DFT-r2SCAN gives a SnAl$_2$Ba$_3$Si(101) slab (space group Imm2) (Al termination above Al and Ba) a work function of 3.3 eV.
DFT-r2SCAN predicts that a configurationally random alloy of Sc(Ru$_{0.25}$Mn$_{0.75}$)$_2$ (space group P6$_3$/mmc) has a mixing energy of -52.9 meV/atom, an interaction parameter of -0.423 eV per shared site, a density of 5.99 g/cm³ and a volume above Vegard's law of -0.9 %.